gas-phase reaction BMe2(iPr) → BHMe2 + propene / transition-state theory on ωB97M-V//PBE0-D3(BJ) (remark: not checked against measurements) / log10 k∞ (s⁻¹) at 200 °C -3.2 / log10 k∞ (s⁻¹) at 300 °C -0.5 / log10 k∞ (s⁻¹) at 400 °C 1.4
diamond cubic Si (Fd-3m), Al on Si's site next to interstitial Cr, charge +1, spin 2, about Cs symmetry, nucleus: Si with 4 Si at 2.33 to 2.41 Å and 1 Cr at 2.55 Å, 2.55 Å from the atom with the most spin / DD-PBE0 on HSE06 geometries (remark: the isotropic part lacks core polarization) / ²⁹Si a_iso 8.02 MHz / anisotropic ²⁹Si hyperfine constant b (A∥ = a + 2b) 0.83 MHz
Al₂Ca (Fd3̄m), Oᵢ defect / RPBE (remark: not checked against measurements) / ΔEf relative to the most stable O site (Al-rich limit set by E_f = 0 for a native defect) 0.00 eV / ΔEf relative to the most stable O site (Ca-rich limit set by E_f = 0 for a native defect) 0.00 eV / formation energy above that of the most favorable O site, for chemical potentials at the middle of their allowed range 0.00 eV
amorphous In-Zn oxide (In:Zn = 1:3), Zn atom (bonded to 5 O; 3.60 Å from the defect) at an O vacancy holding one H (charge +1; as H on metal; the missing O was bonded to 1 In and 3 Zn; nearest metals Zn at 1.9 Å, In at 2.1 Å, Zn at 2.3 Å, Zn at 2.8 Å and Zn at 3.2 Å) / r²SCAN (remark: such values missed their lab check; a learned potential made the glass) / C_Q (e²qQ/h) of ⁶⁷Zn 13.0 MHz / quadrupole asymmetry parameter η 0.38